First-principles data

Task: estimate the PBE result for CaCdO2 in P4/mmm.
Answer: mixing energy relative to CdO and CaO in the Fm-3m structure -18.13 meV/atom